{"compound": "Pt3 Rh1 Zn4", "space_group": "P4/mmm, #123", "method": "HSE06 hybrid DFT", "computed band gap [eV]": 0.00}